First-principles data

[r²SCAN] TiV2Pd9 [P4/mmm]: formation enthalpy = -0.40 eV/atom
[r2SCAN+rVV10] Ba2CuZrS5 [#36]: formation enthalpy = -1.76 eV/atom
[r2SCAN+U] HfTiMoO6 [#102]: formation enthalpy = -3.03 eV/atom
[r²SCAN] NaTlRaO3 [C2/c]: formation enthalpy = -1.68 eV/atom
[r²SCAN] TaNb6In [#200]: formation enthalpy = -0.06 eV/atom
[r²SCAN] Nb6MnAs2 [#189]: formation enthalpy = -0.39 eV/atom
[r2SCAN+rVV10] Y5Pd2Te2 [#64]: formation enthalpy = -1.10 eV/atom
[r²SCAN] Sr2Ir [Fm-3m]: formation enthalpy = -0.11 eV/atom
[r²SCAN] HfTaCr4 [#216]: formation enthalpy = 0.06 eV/atom
[r2SCAN+rVV10] Sn(IO3)4 [P-1]: formation enthalpy = -0.58 eV/atom
[r²SCAN] BaCaZrSnO6 [#216]: formation enthalpy = -2.96 eV/atom
[r²SCAN] Sr3Ga4 [#63]: formation enthalpy = -0.42 eV/atom
[r²SCAN] YRuAl [#57]: formation enthalpy = -0.58 eV/atom
[r²SCAN] Cs3HSe2O8 [#15]: formation enthalpy = -1.39 eV/atom
[r²SCAN] Y3Zn2Ga [#164]: formation enthalpy = -0.49 eV/atom
[r2SCAN+U] CrNpMoO6 [#163]: formation enthalpy = -2.59 eV/atom
[r²SCAN] La12ZrIn3 [P4/mmm]: formation enthalpy = -0.24 eV/atom
[r2SCAN+rVV10] C10H6Br2Cl4CuN2 [#15]: formation enthalpy = -0.10 eV/atom
[r²SCAN] Au3Zn4 [R-3m]: formation enthalpy = -0.21 eV/atom
[r²SCAN] Y6TeS12 [R-3]: formation enthalpy = -1.82 eV/atom
[r2SCAN+rVV10] FrPdH [#63]: formation enthalpy = -0.25 eV/atom
[r²SCAN] BaPtSn2Ge [I4mm]: formation enthalpy = -0.71 eV/atom
[r2SCAN+U] KCr(C2O4)2·2H2O [#12]: formation enthalpy = -1.46 eV/atom
[r²SCAN] La3CuAl [C2/m]: formation enthalpy = -0.23 eV/atom